Simulation summary

At the PBEsol level, ScGaAlN3 in I4mm shows an elastic Debye temperature of 842.6 K.

At the PBEsol level, Nb₂ZnGa₅ in Cmmm, orthorhombic shows an elastic Debye temperature of 465.2 K.

At the PET-OMat-S (machine-learned potential) level, Al₈CoPtNi₂ in C2/m, monoclinic shows an elastic Debye temperature of 226.2 K.

According to PBEsol, Ba4Ag2AsP in P2/m has an elastic Debye temperature of 156.9 K.

At the PBEsol level, TaCo2Al in P4/mmm shows an elastic Debye temperature of 437.5 K.

According to PBEsol, TaRuNiAl in P4mm, tetragonal has an elastic Debye temperature of 345.1 K.

At the PBEsol level, Hg₄Mg₂SeTe₅ in Cm, monoclinic shows an elastic Debye temperature of 147.7 K.

According to PBEsol, Rb₂InBiBr₆ in R3, rhombohedral has an elastic Debye temperature of 105.7 K.

At the HSE06 level, Mg₂Pd₂Ga in Immm, orthorhombic shows an elastic Debye temperature of 284.6 K.

According to PBEsol, B₅Al₂P₄As₃ in R3m, rhombohedral has an elastic Debye temperature of 547.3 K.

According to PBEsol, YTaC₂ in R3̄m, rhombohedral has an elastic Debye temperature of 579.9 K.

According to PBEsol, Pb2HfSnO6 in R3 has an elastic Debye temperature of 215.8 K.

At the PET-MAD-S 1.6 (machine-learned potential) level, In₃BSbPAs₂ in Cm, monoclinic shows an elastic Debye temperature of 254.5 K.

According to SevenNet-0 (machine-learned potential), Cu2CoSiSe4 in Fmm2 has an elastic Debye temperature of 226.4 K.

According to PBEsol, Ag2HgSiOTe3 in Cm has an elastic Debye temperature of 138.4 K.

At the vdW-DF2 level, BaCdOPo in P63mc shows an elastic Debye temperature of 167.6 K.